1. Al5CrO6(OH)6 (P21/m): r²SCAN+U rigidity modulus 117 GPa, Young's modulus of elasticity 279 GPa
2. Ti2InN (P63/mmc): r²SCAN rigidity modulus 95 GPa, Young's modulus of elasticity 235 GPa
3. Cu$_2$PO$_4$ (I-42m): r²SCAN rigidity modulus 28 GPa, Young's modulus of elasticity 75 GPa
4. CaEuAs2 (P-6m2): r²SCAN rigidity modulus 31 GPa, Young's modulus of elasticity 76 GPa